formula; space group; case; theory; remark; result
ferroelectric Pca2_1 Hf₀.₅Zr₀.₅O₂(001) film sandwiched between W(110) electrodes under short-circuit conditions; -; 8 cation planes thick, ordered alloy, bcc W strained to fit the film, abrupt single-domain model, polarization counted from cubic fluorite, with Nb in place of the metal of the electrode's first plane at its top interface, at the bottom electrode; RPBE on r²SCAN+rVV10 geometries; "the same calculation in r2SCAN+rVV10 missed its lab check; includes any change in the interface's bonding"; electron barrier change ΔΦ_n upon polarization switching (away from the electrode minus toward it) -0.54 eV
amorphous SiO₂ with a surface OH density of 4.1 nm⁻²; -; gain peak (mostly the antisymmetric Si-O stretch of O bonded to two Si) in the infrared difference spectrum (after less before, reacting groups only, field normal to the surface, 20 cm-1 line width) of the step O-H* + SiMe3(NEt2) → O-SiMe2(NEt2)* + CH4, 1.5 nm² supercell; r²SCAN+rVV10; "not checked against measurements; one small patch, and a learned potential made the glass; the product may have lower forms"; IR band strength gained per cell, quoted for a single line with the same peak height 290 km/mol
surface-hydroxylated α-Al₂O₃(0001) with bridge-bonded OH at an areal density of 15.3 nm⁻²; -; "band of the rock of CH2 bonded to C and Si (mixed with the rock of CH3 bonded to C; rock of CH2 bonded to two C; the higher in wavenumber of 2 such; one mode per cell) at the reacting site after the step O-H* + Si(nPr)Cl3 → O-Si(nPr)Cl2* + HCl, 1.4 nm² supercell"; rev-vdW-DF2; "not checked against measurements; the product may have lower forms"; IR intensity per cell with the field normal to the surface 2.5 km/mol
amorphous In-Ga mixed oxide with a molar In-to-Ga ratio of 1:1; -; "O atom (bonded to 2 In and 1 Ga; 2.87 Å from the defect) at an O vacancy holding two H (charge +2; as one H on metal and a hydroxyl; the missing O was bonded to 3 Ga; nearest metals Ga at 1.9 Å, Ga at 2.0 Å, Ga at 2.4 Å, In at 3.3 Å and Ga at 3.3 Å)"; HSE06 on r²SCAN geometries; "such values missed their lab check; a learned potential made the glass"; ¹⁷O QCC (C_Q) 6.48 MHz
SnF4(001); -; reaction Sn(OH)4* → Sn vacancy + Sn(OH)4(g) at a top Sn atom (originally bonded to 6 F), 1.65 nm² cell; RPBE//r²SCAN+rVV10; "not checked against measurements; a state is an ion pair, not a neutral adsorbed molecule"; ΔE_des of the etch product 2.85 eV
BH₂N(C(CH₃)(NCH₃))(CH₃)* → Me-amd* + BH₂* on the Ru(101̄5) surface; -; Me-amd: N,N'-dimethylacetamidinate; harmonic transition-state theory on RPBE//rev-vdW-DF2; a lower, chelated state may have been missed; "log10 k_f(200 °C) in s⁻¹ 9.6; log10 k_f(300 °C) in s⁻¹ 10.3; log10 k_f(400 °C) in s⁻¹ 10.9"
amorphous Ga-Zn mixed oxide with a molar Ga-to-Zn ratio of 5:1; -; 60 Ga atoms, melt-quench model no. 7, without defects; r2SCAN meta-GGA; "not checked against measurements; a learned potential made the glass"; "initial-state Ga 1s XPS shift (std. dev. over atoms) 0.26 eV; most negative Ga 1s core-level binding-energy shift from the average (initial-state approximation) -0.59 eV; highest Ga 1s binding energy shift from the atoms' average in the initial-state approximation 0.52 eV"
4H-silicon carbide; P6₃mc; In(Si), 4H polytype, -1 charge state at the silicon h site; PBEsol (partly with r²SCAN force constants) + T-matrix; "not checked against measurements; the defect's scattering is probably a little low; a charged defect's resonance can depend on the cell's size; from a small supercell, whose images affect the defect strongly"; lowest resonant phonon-scattering frequency, sharp or broad, from the scattering phase shifts 4.3 THz
baddeleyite-type hafnia; -; nearest-neighbor Lu(Hf)–Vac(O) pair, charge 0, spin 1/2, on the O site with 3 Hf at a mean 2.08 Å, about C1 symmetry, nucleus: O with 3 Hf at 2.05 to 2.11 Å, 2.11 Å from the atom with the most spin; HSE06 hybrid DFT; -; "Fermi contact hyperfine coupling a_iso of ¹⁷O -5.50 MHz; ¹⁷O dipolar hyperfine coupling T (A∥ = a_iso + 2T) -3.22 MHz; N↑ − N↓ in the atom's Voronoi cell 0.050 electrons; net s-electron spin within the atom's projector augmented-wave sphere 0.001 electrons; p-projected spin magnetization within the atom's PAW sphere 0.008 electrons"
tetragonal STO; I4/mcm; Cd(Ti), charge -1, spin 1/2, about C1 symmetry, nucleus: Ti with 6 O at 1.87 to 2.05 Å, 2.02 Å from the atom with the most spin; r²SCAN on HSE06 geometries; "this charge is never the stable one; some of the distortion may be the host's own"; "⁴⁷Ti quadrupolar coupling constant -26.1 MHz; N↑ − N↓ in the atom's Voronoi cell -0.025 electrons"
diffusion of the interstitial H along the coincidence interface of Si-terminated CoSi2(111) with N-terminated wurtzite AlN(000-1); -; commensurate 9:13 interface supercell, rotated 13.9°, AlN strained 0.7%/0.7%; DFT (PBEsol); "the same calculation in r2SCAN missed its lab check; an idealized interface"; "activation energy for migration along [1̄01] 0.95 eV; activation energy for migration along [12̄1] 0.95 eV; excess migration barrier over bulk for the easiest direction 0.64 eV; migration barrier in the easiest direction minus the bulk's, plus the segregation energy -0.28 eV"
the reaction SiI3N(CH3)2* → N(CH3)2* + SiI3* on Si-terminated HfSi(210) (axes b < c < a); -; -; rev-vdW-DF2; "this method missed its lab check; it probably has a faster way to split; only an estimate, as no saddle converged"; transition-state energy referenced to the vapor-phase reactant -2.34 eV
charge-compensated Al/Ti co-doped polar orthorhombic Hf₀.₅Zr₀.₅O₂ (Pca2_1) with Al on 6.25% and Ti on 3.12% of cation sites and vacancies on 1.56% of O sites; -; stress-free, single Zr₁₅Hf₁₄Al₂TiO₆₃ special quasirandom structure, collective polarization reversal through the nonpolar tetragonal intermediate; HSE06 on r²SCAN+rVV10 geometries; the tetragonal structure is distorted; computed bandgap (at the transition state) 4.8 eV
adsorbate-free W(110); -; "F atom (bonded to C; one of 3 alike) of intact adsorbed CF3COOH, 0.88 nm⁻² coverage"; RPBE ΔSCF on r²SCAN+rVV10 geometries; its lab check passed, but had no case like this; F 1s core-level binding energy relative to E_F (calibrated against one experimental peak) 687.69 eV
gas-phase reaction SiHCl₂I + HI → SiCl₂I₂ + H₂; -; -; PW6B95-D3(BJ)//ωB97X-D3(BJ); -; ΔH of reaction at 298 K -61.1 kJ mol⁻¹
the reaction CHC* → CH* + C* on Si/Ti-terminated Ti5Si3(0001); -; -; RPBE//rev-vdW-DF2; the program warned about an electronic state; energy barrier for the surface reaction from the adsorbed initial state 2.16 eV